unimolecular gas-phase decomposition of LaCl3(PH3) to LaCl3 + PH3 | CCSD(T)//ωB97X-D3(BJ) (remark: not checked against measurements) | energy required to break the bond at T = 0 K 0.66 eV
the gas-phase dissociation CHClBrI → CClBrI + H | CCSD(T)//ωB97X-D3(BJ) (remark: not checked against measurements) | energy required to break the bond at T = 0 K 3.93 eV
MoClBr3 + Br channel of gas-phase MoClBr4 dissociation | r2SCAN-D4//ωB97X-D3(BJ) (remark: not checked against measurements) | energy required to break the bond at T = 0 K 1.43 eV
gas-phase dissociation Hf(NH2)2(NMe2) → Hf(NH2)(NMe2) + NH2 | PBE0-D3(BJ)//ωB97X-D3(BJ) (remark: not checked against measurements) | energy required to break the bond at T = 0 K 4.36 eV
the gas-phase dissociation AlCpCl2 → AlCl2 + Cp | r2SCAN-D4//ωB97X-D3(BJ) (remark: not checked against measurements) | energy required to break the bond at T = 0 K 3.24 eV
gas-phase dissociation AlCl3(NMe3) → AlCl2(NMe3) + Cl | PBE0-D3(BJ)//ωB97X-D3(BJ) (remark: not checked against measurements) | energy required to break the bond at T = 0 K 5.26 eV
unimolecular gas-phase decomposition of TiF3(OH) to TiF3 + OH | B2GP-PLYP-D3(BJ)//ωB97X-D3(BJ) (remark: not checked against measurements) | energy required to break the bond at T = 0 K 4.60 eV
SnO + Cl channel of gas-phase SnOCl dissociation | PBE0-D3(BJ)//ωB97X-D3(BJ) (remark: not checked against measurements) | energy required to break the bond at T = 0 K 2.10 eV